Computed values

Calculations on HfNb2TiO8 (space group P2/m) with MACE-MPA-0 (machine-learned potential) (remark: without LO-TO splitting) yield a highest zone-center phonon frequency of 666 cm-1.
With DFT (PBEsol), we obtain for Al3GaN2P2 (space group P3m1) (remark: without LO-TO splitting) a highest zone-center phonon frequency of 686 cm-1.
Calculations on Ag3Ni3La2Sr (space group P-62m) with PET-OMat-S (machine-learned potential) (remark: without LO-TO splitting) yield a highest zone-center phonon frequency of 206 cm-1.
Calculations on triclinic tetrathiafulvalene (C6H4S4) (at 4 GPa) with PET-OMat-S+D3(BJ) (machine-learned potential) (remark: without LO-TO splitting) yield a highest zone-center phonon frequency of 3193 cm-1.
With DFT (r2SCAN), we obtain for CsZnCoH6 (space group P312) (remark: without LO-TO splitting) a highest zone-center phonon frequency of 1863 cm-1.
Calculations on Mn4WTi (space group F-43m) with SevenNet-l3i5 (machine-learned potential) (remark: without LO-TO splitting) yield a highest zone-center phonon frequency of 341 cm-1.
With SevenNet-0 (machine-learned potential), we obtain for YCuF6 (space group R-3m) (remark: without LO-TO splitting) a highest zone-center phonon frequency of 578 cm-1.
With rVV10, we obtain for C16H12O2Se9 (space group P-1) (remark: without LO-TO splitting) a highest zone-center phonon frequency of 3119 cm-1.
With SevenNet-l3i5 (machine-learned potential), we obtain for AlNiLa (space group C2/m) (remark: without LO-TO splitting) a highest zone-center phonon frequency of 316 cm-1.
Calculations on Bi4In2CuAg (space group P3m1) with PET-OMat-S (machine-learned potential) (remark: without LO-TO splitting) yield a highest zone-center phonon frequency of 125 cm-1.
With PET-OMat-S (machine-learned potential), we obtain for MoMnSc2O6 (space group R3) (remark: without LO-TO splitting) a highest zone-center phonon frequency of 608 cm-1.
With DFT (r2SCAN), we obtain for SrNa2Se2 (space group P-3m1) (remark: without LO-TO splitting) a highest zone-center phonon frequency of 194 cm-1.
Calculations on oxammite (C2H10N2O5) with HSE06+D3(BJ) (remark: without LO-TO splitting) yield a highest zone-center phonon frequency of 3448 cm-1.
Calculations on Mg2SnSe4 (space group I-42m) with BLYP+D3(BJ) (remark: without LO-TO splitting) yield a highest zone-center phonon frequency of 319 cm-1.
With DFT (PBEsol), we obtain for PbPdS (space group Pca2_1) (remark: without LO-TO splitting) a highest zone-center phonon frequency of 306 cm-1.
Calculations on RhBi2 (space group C2/m) with SevenNet-l3i5 (machine-learned potential) (remark: without LO-TO splitting) yield a highest zone-center phonon frequency of 162 cm-1.
Calculations on Ga2BaB2S7 (space group R32) with DFT (PBEsol) (remark: without LO-TO splitting) yield a highest zone-center phonon frequency of 845 cm-1.
With WC, we obtain for a sheet of MgCl2 (remark: without LO-TO splitting) a highest zone-center phonon frequency of 409 cm-1.
With DFT (PBEsol), we obtain for W2AlLiO8 (space group P-3m1) (remark: without LO-TO splitting) a highest zone-center phonon frequency of 1016 cm-1.
Calculations on Al3NiW2 (space group R-3m) with EAM (force field) (remark: doubtful: it relaxed to a cell whose proportions differ from the given one's by over 8%; without LO-TO splitting) yield a highest zone-center phonon frequency of 467 cm-1.
Calculations on C4H5N3O2 (space group P1) (at 6 GPa) with HSE06+D3(BJ) (remark: without LO-TO splitting) yield a highest zone-center phonon frequency of 3307 cm-1.
With SevenNet-l3i5 (machine-learned potential), we obtain for CrPd12Sn3 (space group P4/mmm) (remark: without LO-TO splitting) a highest zone-center phonon frequency of 217 cm-1.
With DFT (PBEsol), we obtain for Pt3FeY2Si4 (space group P-4m2) (remark: without LO-TO splitting) a highest zone-center phonon frequency of 425 cm-1.
Calculations on Cd5PbS6 (space group P3m1) with PET-OMat-S (machine-learned potential) (remark: without LO-TO splitting) yield a highest zone-center phonon frequency of 286 cm-1.
Calculations on NbNa2CsSe4 (space group I-42m) with DFT (r2SCAN) (remark: without LO-TO splitting) yield a highest zone-center phonon frequency of 311 cm-1.
With PET-OMat-S (machine-learned potential), we obtain for In2B2PSb3 (space group P-4m2) (remark: without LO-TO splitting) a highest zone-center phonon frequency of 502 cm-1.
Calculations on Ti2Ni3Rh3 (space group R-3m) with PET-OMat-S (machine-learned potential) (remark: without LO-TO splitting) yield a highest zone-center phonon frequency of 286 cm-1.
With PET-OMAD-S (machine-learned potential), we obtain for Cu6LaAs2 (space group P4/mmm) (remark: without LO-TO splitting) a highest zone-center phonon frequency of 238 cm-1.
With PET-OMat-S (machine-learned potential), we obtain for Lu6NiIn2 (space group P-62m) (remark: without LO-TO splitting) a highest zone-center phonon frequency of 175 cm-1.
Calculations on PuPd3C (space group Pm-3m) with PET-OMat-S (machine-learned potential) (remark: without LO-TO splitting) yield a highest zone-center phonon frequency of 317 cm-1.
With DFT (PBEsol), we obtain for VNbLi2Se4 (space group P-6m2) (remark: without LO-TO splitting) a highest zone-center phonon frequency of 398 cm-1.
With PET-OMat-S (machine-learned potential), we obtain for Ni3Co3Ge2Si2 (space group Cm) (remark: without LO-TO splitting) a highest zone-center phonon frequency of 441 cm-1.